Formula, Symmetry, Case, Theory, Result
SrV3O9 (010), C2221, "top layer 2 O, then 2 V", r2SCAN, magnetic moment within the atomic spheres of the uppermost O atoms 0.16 μB
Sr7GeN6, Pbcn, substitutional antimony on the germanium site, r2SCAN with HSE06 band edges, (+/0) defect level above the top of the valence band 2.14 eV; (+/0) defect level below the bottom of the conduction band 0.01 eV
MgO, Fm-3m, N on O's site next to a vacancy of O, PBE0, (2+/+) defect level above the top of the valence band 1.90 eV; (+/0) defect level above the top of the valence band 3.53 eV; (0/-) defect level above the top of the valence band 4.70 eV
MnS2, Pnnm, -, r2SCAN, magnetization 0.67 T; spin polarization at the Fermi level 93 %
La(SO4)Cl (010), P21/c, "top layer La, then O", r2SCAN, displacement of surface lanthanum atoms away from the middle of the slab -0.48 angstrom
CdZn2Se3 (101), Cc, "top layer Se, then CdZn2Se, from the bulk band edges", r2SCAN+rVV10, VBM depth below vacuum 5.88 eV
LaCuS2 (011), P21/c, "top layer Cu, then S, from the bulk band edges", r2SCAN, electron affinity (EA) 3.29 eV
WO(SO4)2 (100), P21/c, "top layer O, then O", r2SCAN+rVV10, displacement of surface oxygen atoms away from the middle of the slab 0.00 angstrom